PbB2ZrO6 (R-3)
functional: MACE-MPA-0 (machine-learned potential)
bulk modulus B_0: 102 GPa

TaZr4W5 (P4/mmm), on the lattice of TaNb4W5
functional: DFT (PBEsol)
bulk modulus B_0: 252 GPa

Na2N2F (C2/m)
functional: PET-MAD-S 1.6 (machine-learned potential)
bulk modulus B_0: 42 GPa

Sc6MoO12 (R-3)
functional: PET-OMAD-S (machine-learned potential)
bulk modulus B_0: 169 GPa

Sc5TiZn6 (Immm)
functional: MACE-MPA-0 (machine-learned potential)
bulk modulus B_0: 64 GPa

LaRuSnSi (P21/m)
functional: MACE-MPA-0 (machine-learned potential)
bulk modulus B_0: 90 GPa

Cu5Cd2Al (I4/mmm)
functional: DFT (PBEsol)
bulk modulus B_0: 125 GPa

Sr4AuAg3 (Pmm2)
functional: DFT (PBEsol)
remark: doubtful: it relaxed to a cell whose proportions differ from the given one's by over 8%
bulk modulus B_0: 35 GPa

SbN3 (R3)
functional: MACE-MPA-0 (machine-learned potential)
bulk modulus B_0: 81 GPa

Al4BP5 (I-4m2), lattice parameters set to Ga4BP5 values
functional: GFN1-xTB (tight binding)
bulk modulus B_0: 68 GPa

ScCr2AlO6 (R3)
functional: MACE-MPA-0+D3(BJ) (machine-learned potential)
bulk modulus B_0: 215 GPa

TiVO4 (Pmc21), lattice parameters set to NbVO4 values
functional: DFT (PBEsol)
bulk modulus B_0: 69 GPa

BaRa2Al3Si3H3 (R3)
functional: DFT (r2SCAN)
bulk modulus B_0: 52 GPa

Ba2Sc2O5 (P4/mmm), at 20 gigapascals
functional: rigid-ion Morse (force field)
bulk modulus B_0: 205 GPa

Hf3ZrBi2P2 (P3m1)
functional: PET-OMat-S (machine-learned potential)
bulk modulus B_0: 111 GPa

WTa3Co7Cu (P3m1)
functional: PET-OMat-S (machine-learned potential)
bulk modulus B_0: 219 GPa

D03 triiron silicide
functional: PET-OMat-S (machine-learned potential)
bulk modulus B_0: 191 GPa

Cr2FeGa (F-43m)
functional: DFT (PBEsol)
remark: doubtful
bulk modulus B_0: 207 GPa

Rb2LiCdF6 (Fm-3m)
functional: PET-MAD-S 1.6 (machine-learned potential)
bulk modulus B_0: 44 GPa

RbCuSe (P63/mmc)
functional: DFT (PBEsol)
bulk modulus B_0: 40 GPa

Zr2PdSi2 (Immm)
functional: PET-OMat-S (machine-learned potential)
bulk modulus B_0: 141 GPa

PtNi2CuGa4 (P4mm)
functional: DFT (r2SCAN)
bulk modulus B_0: 158 GPa

CdZn3PbO6 (R3m)
functional: SevenNet-l3i5 (machine-learned potential)
bulk modulus B_0: 120 GPa

Ti3Bi2Sb (Cmcm)
functional: DFT (PBEsol)
bulk modulus B_0: 97 GPa

SiI3 (hexaiododisilane) (R-3)
functional: r²SCAN+D3(BJ)
bulk modulus B_0: 8 GPa

Au2InBi2 (P21/m)
functional: SevenNet-0 (machine-learned potential)
remark: doubtful: it relaxed to a cell whose proportions differ from the given one's by over 8%
bulk modulus B_0: 50 GPa

As2STe2 (R-3m)
functional: rev-vdW-DF2
bulk modulus B_0: 37 GPa

Hf10PdPt (C2/m)
functional: DFT (r2SCAN)
bulk modulus B_0: 117 GPa

WCrO6 (P4/nmm)
functional: PET-OMAD-S (machine-learned potential)
bulk modulus B_0: 56 GPa

TiNb6Au (Amm2)
functional: PET-MAD-S 1.6 (machine-learned potential)
bulk modulus B_0: 140 GPa

K3TeF (Pm-3m)
functional: PBEsol+D3(BJ)
bulk modulus B_0: 27 GPa

Cu8AgAu (P2/m)
functional: EAM (force field)
bulk modulus B_0: 123 GPa